formula; space group; system; method; remark; result
(001)-oriented Fe2P surface; No. 62; 12.9 Å film; r2SCAN; doubtful: it includes the strain energy of another functional's geometry; E_surf 1.7 J/m^2
Mg4Zr5; I4/mmm; neutral Zr vacancy (next to 6 Mg and 6 Zr), 27-atom cell, Zr-rich; SCAN+rVV10; doubtful: it includes the strain energy of another functional's geometry; formation energy E_f 1.8 eV
(11-20)-oriented Ag5Cu2 surface; No. 166; 7.0 Å film; AM05; doubtful; D(E) averaged from about 0.2 eV below to about 0.2 eV above E_F 0.334 states/eV per atom
Rb2LiInF6; Fm-3m; K substituting for Rb, 1 in 8; GW (G₀W₀@r2SCAN); -; "calculated maximum gap around the Fermi energy 9.664 eV; calculated occupied-unoccupied gap 9.664 eV"
calcite-type FeBO3; R-3c; Mn substituting for Fe, 1 in 8; PBEsol; -; substitution energy -1.3 eV
(010)-oriented Cd3S2Se surface; No. 43; 12.5 Å film; HSE06; -; E_surf 0.3 J/m^2
Ag6InSb; P4/mmm; neutral In interstitial, 32-atom cell; HSE06; -; D(E) averaged from about 0.4 eV below to about 0.4 eV above E_F 0.236 states/eV per atom
(110)-oriented orthorhombic GePt surface; -; 6.2 Å film; r2SCAN; -; E_vac − E_F 4.8 eV
Sc5Al3; C2/m; -; SG4; -; D(E) averaged from about 0.4 eV below to about 0.4 eV above E_F 1.058 states/eV per atom
(11-20)-oriented Co2Cu5 surface; No. 166; 5.0 Å film; r2SCAN; -; E_surf 2.0 J/m^2
Ba3MoO9Ti2; No. 164; -; HSEsol+SOC; doubtful: the run may have ended in a false, metastable or unconverged electronic or spin state; D(E) averaged from about 0.4 eV below to about 0.4 eV above E_F 0.166 states/eV per atom
CaCu9Cd2; -; (100) film, about 8 Å thick, with Zn for the outermost Cd; HSE06; -; E_vac − E_F 4.3 eV
InSc; No. 123; Vac_In⁰, 32-atom cell, Sc-rich; r2SCAN; -; formation energy E_f 1.1 eV
(11-20)-oriented Au2Nb surface; No. 191; 4.6 Å film; PBEsol+DMFT; -; calculated E_g 0.0 eV
Al3Si2Y2; No. 12; -; OFR2; doubtful: it includes the strain energy of another functional's geometry; enthalpy of formation -0.6 eV/atom
ScCoFeGe2; I-4m2; -; PBEsol; -; "D(E) averaged from about 0.2 eV below to about 0.2 eV above E_F 0.611 states/eV per atom; G_H 67.08 GPa; E_VRH 175.4 GPa; elastic stiffness coefficient c11 221.1 GPa; elastic stiffness coefficient c12 112.4 GPa; elastic stiffness coefficient c13 112.2 GPa"